DFT results

(101) surface of α-cristobalite SiO₂ with 4.9 Q³ silanols/nm², band of the O-H stretch of OH bonded to Hf (one mode per cell) at the reacting site after the step Hf-O-H* + ZrCl4 → Hf-O-ZrCl3* + HCl (earlier: HfCl4 binds at O-H and loses Cl as HCl, then H2O replaces the grafted group's Cl with OH, releasing HCl (three times)), computational cell 1.6 nm² in area
functional: PBEsol
remark: not checked against measurements; the product may have lower forms
out-of-plane IR intensity per cell: 35 km/mol